{"formula": "GaP(001)-(2×2), H-covered", "case": "neutral Bi atom on P's site, one H on each dimer, 1.18 nm² cell", "xc": "r2SCAN+rVV10", "remark": "this method missed its lab check; includes a rearrangement of the surface", "segregation energy from the ninth atomic layer to the top atomic layer (a covered site) (negative if favourable) [eV]": -0.45}